Simulation summary

Task: estimate the optB88-vdW on rev-vdW-DF2 geometries result for an ordered monolayer of the phosphonic acid C7H9O3P (R-PO(OH)2 → RPO3H* + ½ H2, R = benzyl) on bare Ir(111) (4.49 molecules per nm², 2 per cell) (remark: this kind of calculation missed its lab check; such changes were mostly too negative; noisy by about 0.05 eV).
Answer: change in work function on coating -2.14 eV

Task: estimate the DD-r²SCAN result for a Ca–vacancy defect pair (Ca_Ga–V_O) in monoclinic Ga₂O₃ (on the O site with 3 Ga neighbours at a mean 1.91 Å and the Ga site with 6 O neighbours at a mean 2.00 Å, net spin 0 μB at charge +1 and 1 μB at charge 0) (remark: one charge is never the lowest (negative U); such values missed their lab check).
Answer: vertical photoionization energy (electron release from charge 0) 3.53 eV

Q: What does LAK on r²SCAN geometries give for an O atom (bonded to 4 In at 2.11 to 2.49 Å) (the higher in coupling of 2 such) in amorphous ternary oxide containing indium and zinc in a mole ratio of 5 to 1 (defect-free, quenched sample 5) (remark: such values missed their lab check; a learned potential made the glass)?
A: The quadrupole coupling C_Q of ¹⁷O is 2.80 MHz.

Q: What does r²SCAN+rVV10 give for AsH₃ adsorbed on OH/H₂O-terminated GaN(0001), 3 OH and 1 H₂O per 4 top Ga atoms (coverage 0.95 per nm², intact) (remark: the slab has an unscreened polarization field; the surface is metastable, as it has a lower form)?
A: The net Bader charge on the adsorbate is 0.02 e and the vacuum level shift on adsorption is -0.03 eV.

Task: estimate the HSE06 hybrid DFT result for a Se–H defect pair (Se_Si–Hᵢ) in Si (charge 0, spin 1/2, about C3v symmetry, nucleus: Si with 3 Si at 2.34 to 2.35 Å and 1 Se at 2.45 Å, with the most spin, mean of 3 alike) (remark: the cell is far too small for this state; the isotropic part lacks core polarization).
Answer: principal ²⁹Si hyperfine value (smallest in size) -14.7 MHz, principal ²⁹Si hyperfine value (middle in size) -14.8 MHz and principal ²⁹Si hyperfine value (largest in size) -38.9 MHz

Q: What does DD-r²SCAN give for a Re atom occupying an In lattice site (Re_In) in InP (in its lowest form at each charge)?
A: The relaxation volume (charge +1, Fermi level at the valence band top) is -11.4 Å³, the relaxation volume (charge +1, Fermi level at the conduction band bottom) is 2.7 Å³, the slope of the formation energy with tensile biaxial strain in the (001) plane (charge +1, Fermi level at the valence band top) is 46 meV/% and the slope of the formation energy with tensile strain under uniaxial stress along [110] (charge +1, Fermi level at the valence band top) is 23 meV/%.

Task: estimate the r2SCAN meta-GGA result for an O atom (of a hydroxyl; neighbours Ga at 1.89 Å (which has 4 O), Zn at 2.03 Å (4 O); H at 0.969 Å; 0.97 Å from the defect) at interstitial H (charge -1; as a hydroxyl; nearest metals Ga at 2.5 Å, Zn at 2.6 Å, Ga at 2.7 Å, Zn at 2.7 Å and Zn at 2.7 Å) in amorphous Ga-Zn oxide (Ga:Zn = 1:2) (remark: not checked against measurements; a learned potential made the glass; metals trap two of the electrons, and in HSE06 such forms are almost never as stable as charge +1; without the cell's charged background, about 0.2 eV higher per unit of positive charge; with the core hole its sign may differ).
Answer: initial-state O 1s binding-energy shift (relative to its element's mean in the defect-free film) 0.62 eV and initial-state O 1s binding-energy shift (relative to the same atom without the defect) 1.11 eV

Task: estimate the PBEsol on r²SCAN geometries result for Zn on N's site in Ti2N (space group P42/mnm) (remark: not checked against measurements).
Answer: solution energy (against bulk Zn and N2) 7.60 eV

Q: What does r²SCAN + harmonic transition-state theory give for Cl migration by the interstitial mechanism in W2C (space group P-31m) (in the fastest direction, within the (001) plane, under 1 bar each of HCl and H2, as if the solution stayed dilute and no compound formed) (remark: not checked against measurements; reaching this path from the most stable site may cost more)?
A: The log10 of the permeability in atoms/(m s) (100 °C) is -85.0, the log10 of the permeability in atoms/(m s) (400 °C) is -39.8 and the log10 of the permeability in atoms/(m s) (800 °C) is -18.7.

Q: What does G0W0@ωB97X-D3(BJ)//ωB97X-D3(BJ) give for gaseous TaO2Cl (name: chlorodioxotantalum) (remark: not checked against measurements)?
A: The binding energy of occupied level 7 (counted from the highest, with levels of like energy grouped) is 13.5 eV, the binding energy of occupied level 8 (counted from the highest, with levels of like energy grouped) is 14.0 eV, the binding energy of occupied level 9 (counted from the highest, with levels of like energy grouped) is 25.0 eV and the binding energy of occupied level 10 (counted from the highest, with levels of like energy grouped) is 27.8 eV.

Task: estimate the LDA on r²SCAN+rVV10 geometries result for a short-circuited Mo(110)/wurtzite Al₀.₆₇Sc₀.₃₃N(0001)/Mo(110) capacitor (8 cation planes thick, ordered alloy with zigzag chains of the rarer cation, bcc Mo strained to fit the film, single domain, with Ga in place of all the outermost cations at its top interface, at the bottom electrode) (remark: the same calculation in r2SCAN+rVV10 missed its lab check; an interface reacted; includes any change in the interface's bonding).
Answer: change in the electron barrier on polarization switching (pointing away from the electrode minus toward it) -0.50 eV

Q: What does HSE06 hybrid DFT give for Ge_3≡Ge• + H near the GeO₂/Ge(001) interface (0.8 Å into the Ge from interface 1) (remark: one site in one model; a lower structure may be missing; not checked against measurements)?
A: The binding energy (positive if bound) relative to interstitial H 6.3 Å into the Ge (Fermi level at the VBM of Ge) is 2.04 eV, the binding energy (positive if bound) relative to interstitial H 6.3 Å into the Ge (Fermi level at mid-gap of Ge) is 2.09 eV and the binding energy (positive if bound) relative to interstitial H 6.3 Å into the Ge (Fermi level at the CBM of Ge) is 1.42 eV.

Q: What does RPBE ΔSCF on r²SCAN+rVV10 geometries give for a surface Cu atom (bonded to H and 9 Cu, and to Si of the adsorbate; level with the adsorbate-free surface's top heavy atom; one of 2 alike) beside intact adsorbed SiH2(NEt2)2 on adsorbate-free Cu(111) (coverage 0.67 per nm²) (remark: its lab check passed, but had no case like this)?
A: The core-level Cu 2p3/2 binding energy (from the Fermi level, calibrated to one measured line) is 933.27 eV and the core-level Cu 2p3/2 binding-energy shift (relative to the substrate's own line) is 0.46 eV.

Task: estimate the r²SCAN+rVV10 result for the band of the Si-N stretch of NH2 bonded to Si (mixed with the antisymmetric Si-N stretch of NH bonded to two Si; 3 modes per cell) at the reacting site after the step N-H* + N-Hf(NH2)3* → (N)2Hf(NH2)2* + NH3 (earlier: HfCl4 binds at N-H and loses Cl as HCl, then NH3 replaces the grafted group's Cl with NH2, releasing HCl (three times)) on NH₂/NH-terminated β-Si₃N₄(0001) (6.0 NH₂ nm⁻², 6.0 NH nm⁻²) (1.5 nm² cell) (remark: such values missed their lab check in r2SCAN+rVV10; the product may have lower forms; less sure, as it couples to atoms that were held).
Answer: harmonic wavenumber of the band's lowest mode 849 cm-1, harmonic wavenumber of the band's highest mode 866 cm-1, harmonic wavenumber (as seen by a field normal to the surface) 852 cm-1 and harmonic wavenumber (as seen by a field parallel to the surface) 857 cm-1

Q: What does PBEsol on r²SCAN geometries give for Ga diffusion by exchange with a vacancy in MoSi₂ (space group I4/mmm, #139) (on Si's site, paired with a vacancy of Si) (remark: not checked against measurements; may not be converged with the cell's size)?
A: The solute-vacancy binding energy (positive if they attract) is -0.12 eV.

Q: What does HSE06 ΔSCF on r²SCAN+rVV10 geometries give for an O atom (bonded to H and C, and to Si of the surface) of intact adsorbed MeOH on bare 4H-SiC(11-20) (coverage 0.93 per nm²) (remark: not checked against measurements; at best metastable, as a reacted form is lower)?
A: The core-level O 1s binding-energy shift (relative to O bonded to H and C in gaseous MeOH) is 0.12 eV.

Q: What does GGA-PBEsol give for the band of the bend of OH bonded to Si (mixed with the Si-O stretch of OH bonded to Si; motion of the slab's own bonds; 2 modes per cell) at the reacting site before the step O-H* + SiMe3(NMe2) → O-SiMe3* + HNMe2 on α-cristobalite SiO₂(101) with a single-silanol density of 4.9 nm⁻² (1.6 nm² cell) (remark: such values missed their lab check in r2SCAN+rVV10)?
A: The harmonic wavenumber (intensity-weighted mean) is 991 cm-1.

Q: What does r2SCAN meta-GGA give for a Ga atom (bonded to 4 O; 2.40 Å from the defect) at interstitial H (charge -1; as H on metal; nearest metals In at 1.8 Å, In at 2.0 Å, Ga at 2.4 Å, Ga at 3.3 Å and Ga at 3.6 Å) in amorphous ternary oxide containing indium and gallium in a mole ratio of 2 to 1 (remark: such values missed their lab check; a learned potential made the glass; usually not the lowest form at this charge)?
A: The quadrupole coupling C_Q of ⁷¹Ga is -8.6 MHz and the field-gradient asymmetry η is 0.84.

Task: estimate the ωB97X-D3(BJ) result for the encounter complex in the gas-phase protolytic reaction of Ga(CH₃O)₂(CH₃) with CH₃OH yielding Ga(CH₃O)₃ and CH₄ (singlet).
Answer: entropy at 298 K and 1 bar relative to the separated reactants -157.6 J/(mol K) and total Hirshfeld charge on the first reactant's atoms -0.20 e

Q: What does HISS give for a Tc atom occupying an Al lattice site (Tc_Al) in AlN (net spin 0 μB at charge 0 and 1 μB at charge -1, in a metastable form at charge -1) (remark: this method missed its lab check)?
A: The transition level above valence band (0/-1) is 4.72 eV and the transition level below conduction band (0/-1) is 1.89 eV.

Q: What does HISS give for substitutional Mo on the Si site near the interface of amorphous SiO₂ on monolayer MoS₂ (3.1 Å into the amorphous SiO2 from interface 2, at a site bonded to 4 O, Fermi level at the VBM of monolayer MoS2, against bcc Mo and Si) (remark: one site in one model; includes a wider rearrangement of the stack; a hybrid's energy for a metal is a doubtful reference; not checked against measurements)?
A: The formation energy (charge 0) is 3.69 eV.

Q: What does HSE06 on r²SCAN+rVV10 geometries give for polar orthorhombic ZrO₂ (space group Pca2_1) with 3.12% of the cations replaced by Y and 1.56% of the anions replaced by H (stress-free, one quasi-random Zr31YO63H cell) (remark: not checked against measurements)?
A: The theoretical band gap (counting any defect levels) is 5.48 eV.

Task: estimate the rev-vdW-DF2 result for an ordered monolayer of the phosphonic acid C4H11O3P (R-PO(OH)2 → RPO3H* + ½ H2, R = butyl) on uncoated RuAl(110) substrate (remark: not checked against measurements; r2SCAN+rVV10's magnetism here may be an artefact; a small difference, which magnifies errors).
Answer: reaction energy per added molecule (on going from 3.19 to 3.99 per nm², negative if favourable) -2.0 eV

Task: estimate the r2SCAN meta-GGA result for an In atom (with a share of the trapped electrons; neighbours O at 2.12, 2.18, 2.19, 2.22 and 2.29 Å; nearest metal In at 3.07 Å; 2.4 Å from the defect) at an O vacancy (charge 0; the missing O was bonded to 4 In; nearest metals In at 1.7 Å, In at 2.2 Å, In at 2.4 Å, In at 2.8 Å and In at 3.3 Å) in amorphous ternary oxide containing indium and gallium in a mole ratio of 3 to 1 (remark: a learned potential made the glass; it may ionize in a larger cell).
Answer: gain of s electrons in the atom's sphere (relative to the same atom without the defect) 0.05